Simulation summary

At the HSE level, ordered Zr0.75Ti0.25O2 (I-42m) shows a magnetization M of 0.0 μB/atom.